Simulation summary

1. WVGe2Si2 (Amm2): DFT-PBEsol density of states within about 0.2 eV of the Fermi energy 0.350 states/eV per atom, G_Hill 151.3 GPa, Hill Young's modulus E_H 358.2 GPa, orientationally averaged unscreened plasma frequency 3.731 eV, ⟨ρλ⟩ (orientational average) 16.71 10⁻¹⁶ Ω m², Poisson's ratio (Voigt–Reuss–Hill average) 0.184
2. Zr-Au compound Zr7Au (P4/mmm): DFT-PBEsol density of states within about 0.2 eV of the Fermi energy 1.186 states/eV per atom, G_Hill 35.56 GPa, Hill Young's modulus E_H 96.01 GPa, elastic stiffness coefficient c11 146.6 GPa, elastic stiffness coefficient c12 78.19 GPa, elastic stiffness coefficient c13 94.50 GPa